Computed values

[HSE06] Sc2(SeO3)2(SeO4) [P2_1/c]: calculated Eg (direct) = 5.73 eV
[r²SCAN] La3Th3Si4 [Amm2], (001) surface: specific surface energy = 1.14 J/m2